Calculated properties

DFT (r2SCAN) gives CaCu$_2$Si$_2$ [I4/mmm] (remark: not checked against measurements) a (ρ₀λ)_a, constant mean free path of 14.0 ×10⁻¹⁶ Ω m², a product of bulk resistivity and electron mean free path for current along c, with constant mean free path of 9.88 ×10⁻¹⁶ Ω m² and a directionally averaged resistivity–mean free path product, constant-λ approximation of 12.3 ×10⁻¹⁶ Ω m².